DFT results

Crystal	Symmetry	Case	Theory	Workfunction [eV]	measured
Pd	-	(311) slab, slab thickness = 8.2 Å	DFT-r2SCAN	4.99	Pd (Fm-3m): work function = 4.96 eV (298 K, photoelectric)
LaScPd2Ga2	P-3m1	(10-10) slab, slab thickness = 7.7 Å	mBEEF	3.76	-